Computed values

Sr4Sn3O10 (I4/mmm), +2.4% biaxial strain in the (100) plane
functional: r2SCAN+rVV10
theoretical direct band gap: 2.659 eV

AlPd2Cu (P4/mmm)
functional: DFT-HSE06
formation enthalpy: -0.76 eV per atom

Ag2AlInO4 (P2/m)
functional: SCAN
remark: doubtful: it includes the strain energy of another functional's geometry
formation enthalpy: -1.71 eV per atom

Ba3OS2 (P-3m1), P-3m1 order with 17% unlike pairs
functional: DFT-r2SCAN
energy relative to the P-3m1 ordering with 33% unlike pairs: -1.269 meV per atom

Ta3TiW2C3 (P3m1)
functional: SCAN
N(E) within ~0.2 eV of EF: 0.454 states/eV per atom

Y2FeC2 (C2/m)
functional: PET-OMat-S (machine-learned potential)
remark: without LO-TO splitting
top zone-centre optical mode: 669 cm-1

Ti2NbAl (P4/mmm), on the lattice of Ti2MoAl
functional: DFT-PBEsol
N(E) within ~0.2 eV of EF: 1.000 states/eV per atom
avg. Fermi velocity vF: 3.428 10⁵ m/s
G_Hill: 60.83 GPa
Young's modulus (Voigt–Reuss–Hill average): 161.1 GPa
second-order elastic constant C11: 206.6 GPa
second-order elastic constant C12: 144.7 GPa

RbLiHgTe2 (I-4m2), on the lattice of CsLiHgTe2
functional: DFT-r2SCAN
G_Hill: 7.77 GPa
Young's modulus (Voigt–Reuss–Hill average): 19.90 GPa
second-order elastic constant C11: 40.32 GPa
second-order elastic constant C12: 2.33 GPa
second-order elastic constant C13: 6.84 GPa

HfZr2Ru4Ge2Si2 (Immm)
functional: DFT-HSE06
formation enthalpy: -0.87 eV per atom

PbSnTe2 (P4/mmm), -0.75% biaxial strain in the (001) plane
functional: PET-MAD-S 1.6 (machine-learned potential)
strain energy: 1.244 meV per atom
average in-plane stress (tensile positive): -0.830 GPa

LiAu4Sn (F-43m)
functional: MS0
N(E) within ~0.2 eV of EF: 0.576 states/eV per atom

Nb2CoTa5 (Imm2)
functional: MACE-MPA-0 (machine-learned potential)
remark: without LO-TO splitting
top zone-centre optical mode: 201 cm-1